triclinic Zn8Ti7RuN16 (space group P1) by r2SCANh -> enthalpy of formation -0.90 eV atom⁻¹